MgCd2ZnTe4 [I-4] was studied in SCAN, where its heat of formation equals -0.61 eV/atom.

Within PBE, Sn7C [P-43m] is found to have a lattice constant a of 6.269 Å, a crystallographic density D_x of 5.683 g/cm3, a mean distance to the closest neighbouring atom of 2.529 Å and an average nearest-neighbor distance around C (CN = 4) of 2.325 Å.

Within LDA, a substitutional F impurity at the O site in rutile-type O2Zr (biaxial ε_∥ = +1% on (001), 12.5% F) (remark: doubtful) is found to have a total spin moment per cell of 0.398 μ_B and a largest atomic spin magnetic moment of 0.171 μ_B.

Within SevenNet-0 (machine-learned potential), Ga2BAl3As6 [P31m] is found to have a G_H of 29.96 GPa, a Young's modulus E in the Hill approximation of 78.30 GPa, a highest Gamma-point phonon wavenumber of the calculated cell of 560.8 cm^-1 and a GaAlAs2–BAlAs2 mixing energy (P3m1 endmembers as reference) of -2.567 meV atom⁻¹.

Within LDA, fcc Ru is found to have an electronic DOS in a window of about ±0.2 eV centered on the Fermi energy of 1.029 states/eV per atom and a mean magnitude of the group velocity on the Fermi surface of 7.135 10⁵ m/s.

Within PBE, the (110) surface of L10 FePt [P4/mmm, tetragonal] (11.4 Å thick film) (remark: doubtful) is found to have a degree of spin polarisation around E_F of -62.05 %.

Within PBEsol, the (10-10) surface of Mg5In intermetallic [P-62m, hexagonal] (9.6 Å thick film) (remark: doubtful) is found to have an electronic DOS in a window of about ±0.2 eV centered on the Fermi energy of 0.517 states/eV per atom.

Within r²SCAN+rVV10, the (001) surface of FO2RbS [P21/m, monoclinic] (13.6 Å thick film) is found to have an ionization potential of 6.56 eV.

Within PBE, a substitutional Sn impurity at the Ta site (site 2 of 2) in lanthanum yttrium tantalum oxide (LaYTa2O8) [P2, monoclinic] (1 in every 4 substituted) is found to have a calculated widest gap in the density of states around E_F of 4.074 eV and a calculated E_LUMO − E_HOMO of 0.000 eV.

Within revPBE, cadmium zinc oxide (Cd5ZnO6) [C2/m, monoclinic] is found to have a V/N of 13.4 Å3/atom.

Within PW91, a neutral Te-on-Se antisite in Ge4SSeTe2 [Pm] (32-atom cell, from the pure elements) (remark: doubtful: it includes the strain energy of another functional's geometry) is found to have a formation energy of 0.32 eV.

Within PBEsol, indium aluminum nitride (In4AlN5) [C2/m, monoclinic] is found to have a lattice constant a of 10.66 Å, a lattice parameter b of 3.200 Å, a unit-cell parameter c of 7.886 Å, a crystallographic density D_x of 7.893 g/cm3, a mean distance to the closest neighbouring atom of 2.203 Å and a lattice parameter β (conventional cell) of 119.5 degrees.